{"formula": "gaseous Sc(CH3S)Br2", "xc": "ωB97X-D3(BJ)", "μ_tot [D]": 1.83}
{"formula": "gaseous Sn(CH3)3F", "xc": "ωB97X-D3(BJ)", "μ_tot [D]": 3.30}
{"formula": "gaseous MoOBr4", "xc": "ωB97X-D3(BJ)", "μ_tot [D]": 0.14}
{"formula": "gaseous Pb(C12H20P)2 (C12H20P has SMILES CC(C)(C)c1ccc(C(C)(C)C)[p-]1)", "case": "from the crystal with space group P21/c, 8 formula units per primitive cell, an ordered model of a disordered crystal", "xc": "rev-vdW-DF2", "total dipole moment μ_tot [D]": 2.13, "average Pb–P bond length [angstrom]": 2.890}